Simulation summary

the Ba-Ca-Bi compound BaCaBi in I4/mmm was studied in SevenNet-0 (machine-learned potential), where its elastic constant C44 equals 6.42 GPa, its Poisson's ratio (Hill average) equals 0.306, its longitudinal speed of sound in a polycrystal equals 2.292 km/s, its transverse speed of sound in a polycrystal equals 1.211 km/s and its elastic Debye temperature equals 118.5 K.

Within rSCAN, body-centered cubic niobium is found to have a density of states within about 0.2 eV of the Fermi level of 1.465 states/eV per atom and a mean Fermi velocity of 5.821 10⁵ m/s.

Within DFT-PBE, lithium scandium tetrafluoride in R-3m (+4.5% shear, axes [0001] and [1-100]) is found to have an energy relative to the unstrained cell of 2.499 meV/atom and a shear stress of 1.587 GPa.

Within DFT-PBE, ordered Sr0.5Ca0.5F2 in R-3m (remark: without LO-TO splitting) is found to have a highest zone-center phonon frequency of 312 cm⁻¹.